DFT results

amorphous InGaZnO4 (cooled at 270 K/ps), O atom (bonded to 2 In and 1 Ga; 3.80 Å from the defect) at an O vacancy (charge 0; the missing O was bonded to 1 In and 2 Ga; nearest metals Ga at 1.7 Å, In at 2.0 Å, Ga at 2.1 Å, Ga at 3.0 Å and Zn at 3.3 Å); LAK on r2SCAN geometries (remark: such values missed their lab check; a learned potential made the glass); nuclear quadrupole coupling constant C_Q of ¹⁷O 3.71 MHz
α-cristobalite SiO<sub>2</sub>(101) surface with a single-silanol density of 4.9 nm⁻², reaction O-SiH(NMe2)2* + O → O-Si(NMe2)2* + OH (hydrogen abstraction by a radical; following O-H* + SiH(NMe2)3 → O-SiH(NMe2)2* + HNMe2; the grafted Si is bonded to one O of the surface), 1.63 nm² cell; r2SCAN+rVV10 (remark: other bonds change too); ZPE contribution to the overall reaction energy, with reactants and products both at infinite separation 0.01 eV
OH-terminated amorphous HfO<sub>2</sub> (6.7 OH nm⁻²), reaction O-H* + Hf(MeCp)2Me(OMe) → O-Hf(MeCp)2Me* + MeOH (Hf(MeCp)2Me(OMe) = methoxo(methyl)bis(methylcyclopentadienyl)hafnium) at a full inhibitor layer of butanethiol (bound by BuSH + OH* → C4H9S* + H2O; 3.3 per nm²), 1.19 nm² cell; ωB97M-V//r2SCAN+rVV10 (remark: not checked against measurements; a surface atom is drawn up, over an unknown barrier; one patch of a glass that a learned potential made; other bonds change too; the separated products may be too high); overall reaction energy, separated reactants to separated products 0.36 eV
outward diffusion of N at the Ru(0001) surface, the most weakly bound atom of an adsorbed layer of 5.2 N atoms/nm² (3 per cell), with the others left on the surface, from its most stable site up to 2.15 Å deep to that on the surface; r2SCAN+rVV10 on rescaled rev-vdW-DF2 geometries (remark: not checked against measurements); ZPE-uncorrected overall barrier 0.97 eV